Computed values

Al3Cu2Ir (space group Cmmm) / PET-OMat-S (machine-learned potential) / VRH shear modulus G: 51.29 GPa / isotropic Young's modulus in the Voigt–Reuss–Hill (VRH) scheme: 137.9 GPa / Poisson's ratio (Hill): 0.344 / polycrystalline P-wave velocity: 5.121 km s⁻¹ / shear sound speed (polycrystalline): 2.494 km s⁻¹ / θD from the mean sound velocity: 350.9 K